film of cubic AlAs (100) on tetragonal HfO2 (001); r²SCAN+rVV10 with HSE06 band edges; valence band offset Ev(film) − Ev(substrate): 4.25 eV; conduction band offset Ec(film) − Ec(substrate): -0.0752 eV
film of monoclinic HfS3 (001) on orthorhombic SnS (100); r²SCAN+rVV10 with HSE06 band edges; valence band offset Ev(film) − Ev(substrate): -1.60 eV; conduction band offset Ec(film) − Ec(substrate): -0.888 eV
film of cubic PbS (100) on tetragonal PbTiO3 (210); r²SCAN+rVV10 with HSE06 band edges; valence band offset Ev(film) − Ev(substrate): 1.72 eV; conduction band offset Ec(film) − Ec(substrate): -0.697 eV
film of cubic SrO (100) on cubic SnTe (100); r²SCAN+rVV10 with HSE06 band edges; valence band offset Ev(film) − Ev(substrate): -1.87 eV; conduction band offset Ec(film) − Ec(substrate): 2.65 eV
P4/nmm CaHBr(001) on F-43m ZnSe(110); r²SCAN+rVV10 with HSE06 band edges; valence band offset Ev(film) − Ev(substrate): -1.44 eV; conduction band offset Ec(film) − Ec(substrate): 1.37 eV
film of rhombohedral MgTiO3 (01-12) on palmierite-type Ba3P2O8 (0001); r²SCAN+rVV10 with HSE06 band edges; valence band offset Ev(film) − Ev(substrate): 0.427 eV; conduction band offset Ec(film) − Ec(substrate): -1.36 eV
film of orthorhombic AlInN2 (010) [wurtzite (10-10)] on orthorhombic Si2N2O (110); r²SCAN+rVV10 with HSE06 band edges; valence band offset Ev(film) − Ev(substrate): 1.16 eV; conduction band offset Ec(film) − Ec(substrate): -2.97 eV
film of hexagonal MoTe2 (0001) on tetragonal HfO2 (101); r²SCAN+rVV10 with HSE06 band edges; valence band offset Ev(film) − Ev(substrate): 2.56 eV; conduction band offset Ec(film) − Ec(substrate): -2.54 eV
R-3m Bi2Se3(0001) on I4/mcm KN3(100); r²SCAN+rVV10 with HSE06 band edges; valence band offset Ev(film) − Ev(substrate): 0.482 eV; conduction band offset Ec(film) − Ec(substrate): -4.82 eV
film of trigonal Pr2O2S (01-11) on cubic LiCl (100); r²SCAN+rVV10 with HSE06 band edges (remark: 4f levels left out); valence band offset Ev(film) − Ev(substrate): 1.64 eV; conduction band offset Ec(film) − Ec(substrate): -2.38 eV
film of 4H-CdBr2 (0001) on cubic Si (110), lattice match 3; r²SCAN+rVV10 with HSE06 band edges; valence band offset Ev(film) − Ev(substrate): -2.54 eV; conduction band offset Ec(film) − Ec(substrate): 0.229 eV
film of monoclinic YTaO4 (11-1) on rock-salt CdO (100); r²SCAN+rVV10 with HSE06 band edges; valence band offset Ev(film) − Ev(substrate): -0.843 eV; conduction band offset Ec(film) − Ec(substrate): 3.91 eV
P2/c YTaO4(11-1) on I4/mcm SrS2(100); r²SCAN+rVV10 with HSE06 band edges; valence band offset Ev(film) − Ev(substrate): -3.53 eV; conduction band offset Ec(film) − Ec(substrate): -0.277 eV
film of γ-AgI (110) on cubic Si (111), lattice match 4; r²SCAN+rVV10 with HSE06 band edges; valence band offset Ev(film) − Ev(substrate): -0.531 eV; conduction band offset Ec(film) − Ec(substrate): 0.629 eV
film of spinel MgSc2S4 (100) on tetragonal TeO2 (100); r²SCAN+rVV10 with HSE06 band edges; valence band offset Ev(film) − Ev(substrate): 0.485 eV; conduction band offset Ec(film) − Ec(substrate): -1.03 eV
R-3c CaCO3(10-14) on Pna21 MgSiN2(010); r²SCAN+rVV10 with HSE06 band edges; valence band offset Ev(film) − Ev(substrate): -0.860 eV; conduction band offset Ec(film) − Ec(substrate): 0.685 eV